Computed values

r2SCAN+rVV10 predicts that the clean InP(110) surface after uptake of 2.7 H atoms/nm² (surface unit cell of 1.47 nm²) has an avg. Bader partial charge prior to modification, surface In binding 1 added H of 0.87 e, a Q_Bader (mean, after modification) of surface In bonded to 1 added H of 1.00 e, a starting mean length of the surviving In–P back bonds at surface In to which 1 added H will be bonded of 2.512 Å and a mean bond distance from surface In carrying 1 added H to its back-bonded P neighbours, intact bonds, after modification of 2.580 Å.

one-shot HSE06 on r2SCAN+rVV10 orbitals and geometries predicts that a free-standing (101) film of 5 cation layers cut from tetragonal (P42/nmc) HfO2 (indexed on a 3.6 × 3.6 × 5.2 Å cell, with 1 × (O replaced by 2 F) on each face per 45 Å² cell) (remark: not checked against measurements) has a parent bulk phase energy with the monoclinic (P21/c) bulk set to zero of 155.5 meV per cation.

LAK on r2SCAN geometries gives heavily doped GaAs (F-43m) with 3.12% substitution of Ga by Be ([Be] = 6.9×10²⁰ cm⁻³) (neutral dopants on a regular lattice, r2SCAN cell of the dopant-free crystal, SOC off) (remark: the same calculation in HSE06 missed its lab check) a calculated bandgap shift upon doping, measured between the host-like band edges of 0.014 eV.

ωB97M-V//r2SCAN+rVV10 predicts that atomic I adsorbed on α-cristobalite SiO2(101) with 4.9 single silanols per nm² (θ = 0.61 nm⁻²) (remark: the same calculation in r2SCAN+rVV10 missed its lab check) has a binding energy to the surface (negative if bound) of -0.24 eV and an adsorption energy with respect to 1/2 I2(g) of 0.66 eV.

RPBE gives Cu at the (213̄1) twin GB in Ru (hcp) (solute coverage 1.07 atoms/nm²) (remark: the same calculation in r2SCAN missed its lab check) a segregation energy at the most stable site, relative to the most stable site in bulk Ru (negative = bound) of -0.64 eV.

PBEsol on rescaled r2SCAN geometries predicts that a free-standing (111) slab, 4 nm thick, of Ir [Fm3̄m] (18-layer slab) (remark: a lower magnetic state may have been missed) has an electronic density of states at the Fermi energy, N(EF) of 0.973 states/(eV atom).

ωB97M-V/SMD//B3LYP-D4 predicts that the aqueous cleavage of the Si-O bond of Si(OH)3-OAs(OH)2 (a cluster model of arsenic-doped oxide) by H3PO4 (3 further explicit waters, etchant at 1 mol/L, associative path) (remark: this method missed its lab check; the change with temperature is unreliable) has an overall free-energy barrier ΔG‡ (80 °C, largest climb from the reactants or any earlier minimum) of 76.2 kJ mol⁻¹, a base-10 logarithm of the per-bond Eyring rate in s⁻¹ at 80 °C and an etchant concentration of 1 mol L⁻¹ of 1.6, an overall free-energy barrier ΔG‡ (160 °C, largest climb from the reactants or any earlier minimum) of 94.8 kJ mol⁻¹ and a base-10 logarithm of the per-bond Eyring rate in s⁻¹ at 160 °C and an etchant concentration of 1 mol L⁻¹ of 1.5.

LAK on r2SCAN geometries gives a Zn atom (neighbours O at 1.91, 1.93, 2.09, 2.14 and 2.35 Å; nearest metal In at 2.96 Å; 2.59 Å from the defect) at interstitial H (charge +1; as a hydroxyl; nearest metals Zn at 2.4 Å, Zn at 2.5 Å, Zn at 2.6 Å, In at 2.7 Å and Zn at 2.9 Å) in amorphous form of InGaZnO₄ (remark: such values missed their lab check; a learned potential made the glass; includes a lasting rearrangement of the glass; the sign means little, as η is near 1) a ⁶⁷Zn quadrupole coupling C_Q (eQV_zz/h) of 16.0 MHz and an EFG asymmetry parameter η of 0.93.

DFT (r2SCAN) gives Mg substituting for Ta in amorphous TaN (mean value over the sites sampled) (remark: not checked against measurements; a learned potential made the glass; some hops end in hardly any well; sites were chosen for an easy hop of the host's atom) a jump barrier into an adjacent tantalum vacancy of 0.30 eV.

PBEsol on rescaled r2SCAN geometries predicts that cleavage on the (311) plane of TiC [Fm-3m] (cut between atomic planes 0.65 Å apart, with C outermost on one side and Ti on the other) (remark: not checked against measurements; may be of another magnetic state; may depend on the slab's thickness) has a relaxed W_sep (1×1 cell, total for the two surfaces) of 6.44 J/m^2.

scalar-relativistic PBE0 gives a two-atom system of uncharged P and Tl in free space (state: lowest found, energy reference: free atoms) (remark: not checked against measurements) a V(r = 0.6 Å) of 992.1 eV, a V(r = 0.7 Å) of 597.2 eV, a V(r = 0.8 Å) of 363.9 eV and a V(r = 0.9 Å) of 223.5 eV.

HSE06 + Boltzmann transport with a constant relaxation time gives VRh3 [Pm-3m] (r2SCAN structure) (remark: the same calculation in r2SCAN missed its lab check on Hall coefficients for a constant mean free path) a normal Hall coefficient at 295 K (low field, negative for n-type conduction) of 3.37 ×10⁻¹⁰ m³/C.

DFT (PBEsol) predicts that the Σ27 (115)[1-10] symmetric tilt grain boundary in bcc Mo (remark: not checked against measurements) has an ideal work of separation of 4.78 J/m^2.

r2SCAN on r2SCAN+rVV10 geometries gives an O atom (bonded to C and Si) of intact adsorbed Si(OEt)4 on (111)-oriented CoSi₂ with a bare surface ending in the atomic planes Si, Co, Si (θ = 0.91 nm⁻²) (remark: the hole is probably overscreened in this small cell) a Bader charge of O with the core hole (hole charge included) of -0.79 e and an adsorbate Bader electron gain in the core-hole state (overstates charge transfer) of 0.49.

DFT (r2SCAN) predicts that a Ga atom (bonded to 4 O; 3.68 Å from the defect) at interstitial H (charge -1; as H on metal; nearest metals Ga at 1.6 Å, In at 2.1 Å, Ga at 2.9 Å, Ga at 3.3 Å and Ga at 3.7 Å) in amorphous oxide with a metal composition of In:Ga:Zn = 2:1:1 (remark: such values missed their lab check; a learned potential made the glass; usually not the lowest form at this charge; includes a lasting rearrangement of the glass; the sign means little, as η is near 1) has a nuclear quadrupole coupling constant C_Q of ⁷¹Ga of -13.9 MHz and an EFG asymmetry parameter η of 0.97.

r2SCAN with spin–orbit coupling gives half-Heusler MgNiSb [F4̄3m] (after r2SCAN structural relaxation) a product of bulk resistivity and electron mean free path, ρ₀λ, for constant mean free path of 10.7 ×10⁻¹⁶ Ω m².